bare Mo(110), full inhibitor layer of butylphosphonic acid (bound by BuPO3H2 → PC4H10O3* + ½ H2), 1.54 nm² cell, 5.9 molecules per nm²
functional: r2SCAN+rVV10
average O-Mo bond length to the surface: 2.26 Å
Bader charge of the largest adsorbed moiety of a molecule, averaged over the molecules: -0.73 e
change in the cell's dipole moment from the uninhibited surface (positive if its positive end points outward): 1.85 e Å